Computed values

Formula; System; Functional; Remark; Result
β-Ga2O3; Co at the Ga position (Co_{Ga}), charge 0, on the Ga site with 6 O at 1.94 to 2.07 Å, atom: Ga with 4 O at 1.84 to 1.88 Å, 3.4 Å from the defect; HSE06 ΔSCF on r²SCAN geometries; "such values missed their lab check, which had only other elements; the ground state's spin is unsure"; "ΔEB(Ga 2p) relative to the same site in the perfect lattice 0.02 eV; Ga 2p XPS chemical shift vs. the mean of all gallium sites in the defect-free crystal 0.07 eV"
amorphous In-Ga oxide (In:Ga = 1:5); "Ga atom (neighbours O at 1.85, 1.93, 1.95 and 2.05 Å; H at 1.65 Å; nearest metal Ga at 2.85 Å; 1.65 Å from the defect) at an O vacancy with two H 4.0 and 5.8 Å away (charge +2; as one H on metal and a hydroxyl; the missing O was bonded to 3 Ga; the metals nearest to the vacant site are Ga at 2.1 Å, Ga at 2.2 Å, Ga at 2.6 Å, Ga at 2.8 Å and Ga at 3.0 Å)"; HSE06 ΔSCF on r²SCAN geometries; "not checked against measurements; a learned potential made the glass; includes a lasting rearrangement of the glass; without the cell's charged background, about 0.2 eV higher per unit of positive charge"; core-electron binding energy shift ΔCEBE of Ga 2p from the Ga mean in the defect-free film 0.15 eV